{"compound": "tetragonal BaCd4Al2", "space_group": "No. 139", "method": "r2SCAN", "width of the hyperbolic range of photon energy [eV]": 0.00, "chroma C*": 2, "lightness L*": 90, "redness a*": -2, "yellowness b*": 0.0, "least plasma energy over polarisations [eV]": 5.06}
{"compound": "HgZn2Se3", "space_group": "Imm2", "system": "bands: hse06, direction: fastest, kelvin: 300, field: 100, length: 50", "method": "ensemble Monte Carlo (on r2SCAN's valleys corrected by HSE06)", "maximum drift velocity of electrons [10⁷ cm/s]": 1.75, "field at which electrons reach 90% of their maximum velocity [kV/cm]": 15, "field at the electrons' peak velocity [kV/cm]": 20, "fall of the electrons' velocity between the field of its maximum and twice that field [%]": 34, "drift velocity of electrons at 100 kV/cm [10⁷ cm/s]": 0.67, "mean energy of electrons at 100 kV/cm [eV]": 1.193}
{"compound": "layered lithium niobite", "system": "element: O", "method": "r2SCAN", "mean screening shift of O 1s [eV]": 1.09}
{"compound": "Nb2Co3Sn2", "space_group": "R3m", "method": "r2SCAN", "volume [Å³/atom]": 15.8}
{"compound": "Ta3C", "space_group": "Immm", "system": "(011) surface", "method": "r2SCAN+rVV10", "work function [eV]": 4.16}
{"compound": "Ta2O3F3", "space_group": "Pmmm", "method": "r2SCAN", "energy of formation [eV/atom]": -3.14}
{"compound": "tetragonal Ag2ZnSiTe4", "space_group": "No. 82", "method": "r2SCAN", "density [g/cm³]": 5.69, "energy above competing phases [meV/atom]": -7, "cohesive energy [eV/atom]": 2.85}
{"compound": "wurtzite-derived cadmium tin nitride", "method": "HSE06", "theoretical least direct gap [eV]": 0.85}
{"compound": "Ac2O2S", "space_group": "P-3m1", "method": "r2SCAN", "bulk modulus [GPa]": 94}
{"compound": "orthorhombic BiAlSiS4", "space_group": "No. 68", "method": "r2SCAN", "magnetisation [T]": 0.00, "lead of parallel spins over the best other order [meV per magnetic atom]": -9}
{"compound": "rhombohedral Ti2Mo2C3", "space_group": "No. 166", "method": "linear response in r2SCAN", "electron-phonon coupling λ": 0.64}
{"compound": "cubic Tl5V3O12", "space_group": "No. 230", "method": "r2SCAN+U", "lattice thermal conductivity along a at 300 K by the Boltzmann equation in r2SCAN+U [W/(m K)]": 1.12, "lattice thermal conductivity along b at 300 K by the Boltzmann equation in r2SCAN+U [W/(m K)]": 1.12, "lattice thermal conductivity along c at 300 K by the Boltzmann equation in r2SCAN+U [W/(m K)]": 1.12, "lattice thermal conductivity in its best direction at 300 K by the Boltzmann equation in r2SCAN+U [W/(m K)]": 1.12, "free path beyond which half of the heat is carried at 300 K by the Boltzmann equation in r2SCAN+U [nm]": 16.1, "mean lattice thermal conductivity with one isotope of each element at 300 K by the Boltzmann equation in r2SCAN+U [W/(m K)]": 1.24}